r²SCAN with spin–orbit coupling run on BaSrH2Cl2 (P4mm) finished: spin splitting ΔEVB = 0.00 meV, valence-band spin-splitting coefficient α = 0.05 eV Å, CB spin splitting = 0.00 meV
r²SCAN with spin–orbit coupling run on RaCs6Cl8 (Fm-3m, #225) finished: spin splitting ΔEVB = 0.00 meV, valence-band spin-splitting coefficient α = 0.00 eV Å, CB spin splitting = 0.00 meV, coefficient α of the linear-in-k spin splitting in the conduction band = 0.00 eV Å
r²SCAN with spin–orbit coupling run on ZnAgCsCl4 (P21/m, #11) finished: spin splitting ΔEVB = 0.00 meV, valence-band spin-splitting coefficient α = 0.00 eV Å, CB spin splitting = 0.00 meV, coefficient α of the linear-in-k spin splitting in the conduction band = 0.00 eV Å
r²SCAN with spin–orbit coupling run on TiCsON (Pca21, #29) finished: spin splitting ΔEVB = 0.00 meV, CB spin splitting = 25 meV
r²SCAN with spin–orbit coupling run on CsTlMo2O8 (P-3m1) finished: spin splitting ΔEVB = 0.00 meV, valence-band spin-splitting coefficient α = 0.00 eV Å, CB spin splitting = 0.00 meV, coefficient α of the linear-in-k spin splitting in the conduction band = 0.00 eV Å
r²SCAN with spin–orbit coupling run on Ag2Si2O5 (Pbcn, #60) finished: spin splitting ΔEVB = 0.00 meV, valence-band spin-splitting coefficient α = 0.00 eV Å, CB spin splitting = 0.00 meV, coefficient α of the linear-in-k spin splitting in the conduction band = 0.00 eV Å
r²SCAN with spin–orbit coupling run on VKOF4 (P21/c, #14) finished: spin splitting ΔEVB = 0.00 meV, valence-band spin-splitting coefficient α = 0.00 eV Å, CB spin splitting = 0.00 meV, coefficient α of the linear-in-k spin splitting in the conduction band = 0.00 eV Å
r²SCAN with spin–orbit coupling run on InCs5Cl6 (C2/m, #12) finished: spin splitting ΔEVB = 0.00 meV, valence-band spin-splitting coefficient α = 0.00 eV Å, CB spin splitting = 0.00 meV, coefficient α of the linear-in-k spin splitting in the conduction band = 0.00 eV Å
r²SCAN with spin–orbit coupling run on Ca4N2HBr (R-3m, #166) finished: spin splitting ΔEVB = 0.00 meV, valence-band spin-splitting coefficient α = 0.00 eV Å, CB spin splitting = 0.00 meV, coefficient α of the linear-in-k spin splitting in the conduction band = 0.00 eV Å
r²SCAN with spin–orbit coupling run on phosphonium bromide (P4/nmm, #129) finished: spin splitting ΔEVB = 0.00 meV, valence-band spin-splitting coefficient α = 0.00 eV Å, CB spin splitting = 0.00 meV, coefficient α of the linear-in-k spin splitting in the conduction band = 0.00 eV Å
r²SCAN with spin–orbit coupling run on CdCs2H4 (Pnma, #62) finished: spin splitting ΔEVB = 0.00 meV, valence-band spin-splitting coefficient α = 0.00 eV Å, CB spin splitting = 0.00 meV, coefficient α of the linear-in-k spin splitting in the conduction band = 0.00 eV Å
r²SCAN with spin–orbit coupling run on C18H18Br2O10 (P-1) finished: spin splitting ΔEVB = 0.00 meV, valence-band spin-splitting coefficient α = 0.00 eV Å, CB spin splitting = 0.00 meV, coefficient α of the linear-in-k spin splitting in the conduction band = 0.00 eV Å